crystal	symmetry	system	theory	remark	result
amorphous form of In2O3	-	O atom (bonded to 4 In at 2.10 to 2.30 Å) (the lower in coupling of 2 such), no defects, quench #5	LAK on r²SCAN geometries	such values missed their lab check; a learned potential made the glass; the sign means little, as η is near 1	quadrupole coupling C_Q of ¹⁷O -1.90 MHz
Ta2AlC	P63/mmc	N trapped at a vacancy of Al, N next to 3 Al and 2 Ta	r2SCAN meta-GGA	-	Bader charge of N -2.27 e; Bader volume of N 13.4 Å³
activated complex for oxygen diffusion into the (10-11) face of ruthenium	-	weakest-bound atom of a 15.1 atoms/nm² O adlayer (10 per supercell), between its preferred adsorption site and its preferred subsurface site in the top 2.15 Å, others still adsorbed	rev-vdW-DF2	the highest saddle may be that of a move along the surface	largest displacement of a host atom (in the cell, from all its O atoms together) 0.53 Å; strain energy of the host lattice (in the cell, from all its O atoms together) 2.48 eV
OH adsorbed on the Mo(110) surface precovered with 5.3 × 10^14 I atoms/cm²	-	simulation cell of 1.12 nm² in the surface plane	rev-vdW-DF2	the layer rearranges into a higher form than its reference, and a lower one may exist	net Bader charge on the adsorbate -0.63 e; work function change on adsorption -0.18 eV; highest harmonic wavenumber of the adsorbate 3596 cm-1
Pb on N's site in free-standing monolayer h-BN	-	-	r²SCAN+rVV10	depends on the cell's size; not checked against measurements	formation energy when neutral (from fcc Pb and N2 gas) 8.87 eV
zinc-blende GaAs	F-43m	B on Ga's site next to a vacancy of Ga, charge 0, spin 3/2, about Cs symmetry, nucleus: As with 4 Ga at 2.45 to 2.47 Å, 7.27 Å from the atom with the most spin, mean of 2 alike	HSE06 hybrid DFT	the ground state is unsure; rough, as it's sensitive to the k-mesh	quadrupole coupling eQVzz/h of ⁷⁵As 18.9 MHz; field-gradient asymmetry η 0.12
AlGa3P4	P-43m, no. 215	N interstitial, atomically ordered alloy	DD-RSH-CAM	-	distance from the N atom to its nearest neighbour, P (charge +2) 1.64 Å; distance from the N atom to its nearest neighbour, P (charge +1) 1.59 Å; distance from the N atom to its nearest neighbour, P (charge 0) 1.63 Å; distance from the N atom to its nearest neighbour, P (charge -1) 1.68 Å
diamond cubic Si	Fd-3m	Ga on Si's site next to S on Si's site, charge 0, spin 1/2, about C3v symmetry, nucleus: Si with 4 Si at 2.36 to 2.37 Å, 5.88 Å from the atom with the most spin, mean of 6 alike	r²SCAN on HSE06 geometries	probably depends on the cell's size; the isotropic part lacks core polarization	isotropic ²⁹Si hyperfine coupling a -18.6 MHz; axial ²⁹Si hyperfine coupling b (A∥ = a + 2b) -0.55 MHz
OH-terminated α-cristobalite SiO2(101) with 4.9 OH nm⁻² as single silanols	-	reaction O-TaCl2(OH)2* + H2O → O-TaCl(OH)3* + HCl (co-reactant's ligand exchange; following O-H* + TaCl5 → O-TaCl4* + HCl and then O-TaCl4* + H2O → O-TaCl3(OH)* + HCl and then O-TaCl3(OH)* + H2O → O-TaCl2(OH)2* + HCl; the grafted Ta is bonded to one O and one OH of the surface), periodic cell with a 1.63 nm² cross section	transition-state theory on rev-vdW-DF2//r²SCAN+rVV10	r2SCAN+rVV10 missed its lab check on barriers; the products lie above the transition state; the saddle may be that of another motion	log10 of the rate constant of crossing the barrier in s⁻¹ (from the adsorbed state, 300 °C) 6.7; log10 of the rate constant of crossing the barrier in s⁻¹ (from the adsorbed state, 400 °C) 7.6
gaseous ZrCl4(OMe2)	-	name: tetrachloro(dimethyl ether)zirconium	binary-encounter-Bethe (BEB) theory on G0W0 levels//ωB97X-D3(BJ)	not checked against measurements	total electron-impact ionization cross section at 100 eV 24.7 Å²; total electron-impact ionization cross section at 200 eV 19.4 Å²; total electron-impact ionization cross section at 500 eV 11.3 Å²; total electron-impact ionization cross section at 1000 eV 6.79 Å²
amorphous In-Ga-Zn oxide (In:Ga:Zn = 2:1:3)	-	O atom (neighbours Zn at 1.94 Å (which has 4 O), In at 2.04 Å (5 O), In at 2.05 Å (5 O); 3.08 Å from the defect) at an O vacancy (charge 0; the missing O was bonded to 2 In and 1 Zn; nearest metals Zn at 1.7 Å, In at 1.9 Å, In at 2.1 Å, In at 3.3 Å and Zn at 3.5 Å), 1 eV broadening, energy scale calibrated to ZnO's measured peak	r²SCAN with half a core hole	such values missed their lab check; a learned potential made the glass; it may ionize in a larger cell	onset of the O K-edge absorption (where the cross-section reaches 0.25 Mb) 530.71 eV; centroid of the O K-edge absorption (over 528 to 548 eV) 538.69 eV; peak energy of the O K-edge absorption (1st of 3 peaks) 533.0 eV; peak energy of the O K-edge absorption (2nd of 3 peaks) 536.2 eV; peak energy of the O K-edge absorption (3rd of 3 peaks) 539.5 eV
MgO	-	pair made of a Sc atom occupying a Mg lattice site and a vacancy on the Mg sublattice, charge 0, spin 1/2, about Cs symmetry, nucleus: O with 6 Mg at 2.08 to 2.15 Å, 2.94 Å from the atom with the most spin	PBEsol on HSE06 geometries	HSE06, which gave the structure, may spread the hole too far	isotropic ¹⁷O hyperfine coupling a -0.77 MHz; axial ¹⁷O hyperfine coupling b (A∥ = a + 2b) -5.00 MHz; quadrupole coupling eQVzz/h of ¹⁷O -0.62 MHz; net spin on the atom (in its Voronoi cell) 0.031 electrons